DFT results

LuPd2Pb (space group Fm-3m, #225), on the lattice of LuPd2Sn | PBEsol | average nearest-neighbor distance: 2.867 angstrom | mean bond length between the Pb site and its 8 nearest neighbours: 2.867 angstrom
AlB2-type LuB2 (space group P6/mmm, #191) | PBEsol | K0: 188 GPa
antifluorite Li2Te, at 4.5 GPa | HSE06 | calculated lowest direct bandgap: 4.568 eV
cubic ReO3, -1.5% uniaxial strain along [110] | PBE | calculated energy gap: 0.0 eV [lab value: unstrained ReO3 (Pm-3m): band gap 0 eV (metallic, no gap)]